DFT results

| Formula | Case | Theory | Remark | Mean initial-state chemical shift in O 1s binding energy with respect to the same sites in the defect-free host [eV] |
|---|---|---|---|---|
| amorphous InGaZnO4 (cooled at 3 K/ps) | 9 O atoms (those within 4 Å of the defect) at interstitial H (charge -1; as H on metal; nearest metals Zn at 1.6 Å, Zn at 1.9 Å, In at 2.5 Å, Zn at 2.7 Å and In at 2.8 Å) | r2SCAN meta-GGA | not checked against measurements; a learned potential made the glass; usually not the lowest form at this charge; includes a lasting rearrangement of the glass; without the cell's charged background, about 0.2 eV higher per unit of positive charge | -0.09 |